Calculated properties

tetragonal PtPb2(100) surface (I4/mcm, No. 140) / RPBE / dissociative adsorption barrier of gas-phase H2S (RPBE) 0.39 eV / RPBE energy of H2S fragments coadsorbed on neighboring sites 0.05 eV / RPBE transition-state energy for H2S dissociation 0.39 eV